Simulation summary

Compound & System & Theory & Remark & Result \\
\hline
Cu2O(100) with 5.6 bridging OH per nm² (a model of copper's native oxide) & reaction [C4H9O3P]H* + HfCl4 → [C4H9O3P]HfCl3* + HCl at a full inhibitor layer of butylphosphonic acid (bound by BuPO3H2 + OH* → PC4H10O3* + H2O; 5.6 per nm²), less one molecule per cell,, 1.43 nm² cell & rev-vdW-DF2//r2SCAN+rVV10 & not checked against measurements; a chelated product may be lower; the reference layer relaxed to a lower form & energy of the separated products relative to the separated reactants 1.04 eV \\
gas-phase reaction AlMe2Cl(NHMe2) → AlMe2Cl + HNMe2 & - & PBE0-D3(BJ) & - & R(Al-N_LG) in the reactant, LG = leaving group 2.044 Å; total Mayer-Wiberg bond order to the leaving ligand 0.40; relaxed force constant of the bond that breaks 119 N/m; net Bader charge on the leaving group in the reactant 0.02 e; electronic bond dissociation energy without fragment relaxation 173 kJ/mol \\